Computed values

Task: estimate the r²SCAN result for F at the coincidence interface of Mo(110) with Ru(0001) (most stable site, one solute atom per 1.05 nm², matched at 15:16 surface cells, rotated by 24.7°, Ru strained by 3% and 0.9%) (remark: an idealized interface, with no sites tried inside the Ru).
Answer: shortest F-Mo distance from the solute 2.16 Å, shortest F-Ru distance from the solute 2.73 Å, Bader charge of the F solute -0.78 e and Voronoi volume of the F solute 14.8 Å³

Task: estimate the ωB97M-V//ωB97X-D3(BJ) result for the gas-phase electron-impact dissociative ionization e + CF2ClCF2Cl → CF2Cl⁺ + CF2Cl + 2e (parent molecule: 1,2-dichlorotetrafluoroethane).
Answer: thermochemical threshold energy at 0 K 12.22 eV

Q: What does rev-vdW-DF2 with HSE06 band edges give for a K_i center in rutile titanium dioxide (space group P4_2/mnm, tetragonal) (chemical potentials referenced to the elemental phases) (remark: a lower state may be missing; not checked against measurements)?
A: The formation energy with Fermi level in mid gap is 1.73 eV and the most stable charge with Fermi level in mid gap is 1 e.

Task: estimate the PBE0-D3(BJ)//ωB97X-D3(BJ) result for the gas-phase ion-pair formation e⁻ + ZnMe(NiPr2) → Zn(NiPr2)⁺ + CH3⁻ + e⁻ (remark: not checked against measurements; a ground state's spin is unsure).
Answer: thermochemical threshold energy at 0 K 10.07 eV

Task: estimate the transition-state theory on rev-vdW-DF2//r2SCAN+rVV10 result for the reaction CF3COOH → C2OF3* + O* + H* (in which further bonds part too) on bare W(110) surface (1.13 nm² supercell, gas pressure 10 Pa) (remark: this method missed its lab check on sticking probabilities; other bonds change too).
Answer: log10 of the reverse rate constant in s⁻¹ (250 °C) -18.2

Q: What does RPBE//rev-vdW-DF2 give for CH3N(C)CH2CH2NCH2* dissociation to CH3N(C)CH2CH2NCH* + H* on the NiAl(110) surface exposing both Al and Ni?
A: The activation barrier from the adsorbed reactant is 0.63 eV.

Q: What does optB88-vdW//rev-vdW-DF2 give for ZrCl3 adsorbed on Si-terminated ZrSi2(021) (axes c < a < b) (remark: the same calculation in rev-vdW-DF2 missed its lab check on binding energies)?
A: The harmonic free energy of adsorption at 10 Pa (200 °C) is -1.99 eV, the harmonic free energy of adsorption at 10 Pa (300 °C) is -1.71 eV and the harmonic free energy of adsorption at 10 Pa (400 °C) is -1.43 eV.

Task: estimate the HSE06 result for Si on B's site in h-BN (space group P63/mmc) (remark: a charge may not be stable; this method missed its lab check on levels).
Answer: zero phonon line (hole capture at charge 0) 3.67 eV, relaxation energy (hole capture at charge 0) 1.96 eV, mean phonon energy (hole capture at charge 0) 63 meV, lower bound on the Huang Rhys factor (hole capture at charge 0) 31.0, classical barrier to nonradiative capture (hole capture at charge 0) 0.37 eV and emission peak if radiative (hole capture at charge 0) 1.71 eV